DFT results

At the r2SCAN level, an O atom (bonded to 2 In and 2 Zn; 3.13 Å from the defect) at interstitial H (charge +1; as a hydroxyl; nearest metals Zn at 2.4 Å, Zn at 2.6 Å, In at 2.7 Å, Ga at 3.0 Å and In at 3.0 Å) in amorphous InGaZnO4 (cooled at 270 K/ps) (remark: not checked against measurements; a learned potential made the glass; includes a lasting rearrangement of the glass; without the cell's charged background, about 0.2 eV higher per unit of positive charge; with the core hole its sign may differ) shows an initial-state O 1s core-level binding energy shift relative to the O average in the defect-free film of 0.21 eV and an initial-state oxygen 1s core-electron binding energy minus that of the same atom without the defect of 0.30 eV.